Simulation summary

With SevenNet-0 (machine-learned potential), we obtain for rhombohedral yttrium orthoaluminate (YAlO<sub>3</sub>) in R-3 a B<sub>0</sub> of 165 GPa. In the lab, YAlO3 (Pnma) shows a bulk modulus of 192 GPa.
Calculations on beta-ZrSi in Cmcm with SevenNet-l3i5 (machine-learned potential) yield a B<sub>0</sub> of 117 GPa.
With PBE+D3(BJ), we obtain for hexagonal indium monosulfide (InS) in P6<sub>3</sub>/mmc (on the lattice of InSe) a B<sub>0</sub> of 11 GPa.
With optB86b-vdW, we obtain for Pd in Fm-3m a B<sub>0</sub> of 189 GPa. In experiments on it, the bulk modulus is 195 GPa (corrected for zero-point effects).
With MACE-MPA-0 (machine-learned potential), we obtain for rhombohedral MoNb in R-3m a B<sub>0</sub> of 251 GPa.
With PET-OMat-S (machine-learned potential), we obtain for tetragonal In<sub>5</sub>NAs<sub>4</sub> in I-4m2 a B<sub>0</sub> of 56 GPa.
With r2SCAN, we obtain for TiMoN2 in Pmm2 a B<sub>0</sub> of 334 GPa.
With r2SCAN, we obtain for cubic NbPbO<sub>3</sub> in Pm-3m a B<sub>0</sub> of 195 GPa.
Calculations on Li4PdCdAl2 in R3m with PET-OMAD-S (machine-learned potential) yield a B<sub>0</sub> of 56 GPa.
With PBEsol, we obtain for trigonal Ga<sub>3</sub>As<sub>2</sub>P in P3m1 (on the lattice of In3As2P) a B<sub>0</sub> of 20 GPa.
Calculations on β-Si3N4 in P63/m with r2SCAN yield a B<sub>0</sub> of 255 GPa. In experiments on it, the bulk modulus is 236 GPa (β).
With PET-OMat-S (machine-learned potential), we obtain for monoclinic WZrO<sub>4</sub> in Pc a B<sub>0</sub> of 214 GPa.
With PBE, we obtain for tetragonal BiCaBa in I4/mmm a B<sub>0</sub> of 23 GPa.
Calculations on rhombohedral ordered GaP<sub>0.8</sub>As<sub>0.2</sub> in R3m with PET-OMat-S (machine-learned potential) yield a B<sub>0</sub> of 72 GPa.
Calculations on monoclinic ScInCu<sub>2</sub>O<sub>4</sub> in P2/m with PBEsol yield a B<sub>0</sub> of 140 GPa.
With PBE, we obtain for monoclinic GaCa<sub>4</sub>LiAs<sub>4</sub> in Cm a B<sub>0</sub> of 42 GPa.
Calculations on marcasite-type ruthenium diantimonide with PET-MAD-S 1.6+D3(BJ) (machine-learned potential) yield a B<sub>0</sub> of 120 GPa.
With SevenNet-l3i5 (machine-learned potential), we obtain for WAg3 in I4/mmm a B<sub>0</sub> of 133 GPa.
With PBEsol, we obtain for tetragonal ordered Hf<sub>0.5</sub>Ti<sub>0.5</sub>N in P4/mmm a B<sub>0</sub> of 291 GPa.
With PET-OMat-S (machine-learned potential), we obtain for hcp Re in P63/mmc a B<sub>0</sub> of 331 GPa. In experiments on Re (P63/mmc), the bulk modulus is 372 GPa (300 K).
With r2SCAN, we obtain for tungsten (W) a B<sub>0</sub> of 320 GPa. In experiments on W (Im-3m), the bulk modulus is 323 GPa (bcc).
With GFN1-xTB (tight binding), we obtain for B1 indium nitride a B<sub>0</sub> of 124 GPa. Experimentally, it has a bulk modulus of 163 GPa (rock-salt, high-pressure phase, zero-pressure value, energy-dispersive XRD).
With PBE+D3(BJ), we obtain for A7 antimony (started as R-3m) a B<sub>0</sub> of 45 GPa. In the lab, it shows a bulk modulus of 38.3 GPa (298 K).
With MACE-MPA-0 (machine-learned potential), we obtain for tetragonal Al<sub>8</sub>Fe<sub>4</sub>Th in I4/mmm a B<sub>0</sub> of 117 GPa.